Computed values

Calculations on Mg2Si [No. 225] (gap: HSE06, wavelength: 326, period: 90, width: 27, height: 134) with Meep, on r2SCAN+rVV10 with the gap of HSE06 yield a WGP extinction ratio at 326 nm of 37.3 dB and a pass-axis transmittance of the wire grid at 326 nm of 72 %.